formula & functional & remark & q(Co) (Hirshfeld, product) [e] \\
\hline
gas-phase reaction of Co(CH$_{2}$CHCH$_{2}$)(CO)$_{2}$ with CH$_{3}$CH$_{2}$I giving the oxidative-addition product Co(CH$_{2}$CHCH$_{2}$)(C$_{2}$H$_{5}$)I(CO)$_{2}$ & ωB97X-D3(BJ) & the path may end in a higher isomer of the product & 0.04 \\
the gas-phase oxidative addition CoH(PF3)3 + SiH4 → CoH2(SiH3)(PF3)3 & ωB97X-D3(BJ) & - & -0.26 \\